First-principles data

Formula, System, Functional, "Average anion displacement during polarization switching, measured against the cations [Å]", Effective charge per anion over the polarisation reversal path [e]
"N/F anion-codoped Pca21 Hf0.5Zr0.5O2, N on 3.12% and F on 3.12% of the anion sublattice", "stress-free, one quasi-random Hf16Zr16O60N2F2 cell, uniform polarization reversal with oxygen crossing the cation planes, through Pbcm", r²SCAN+rVV10, 0.707, -1.97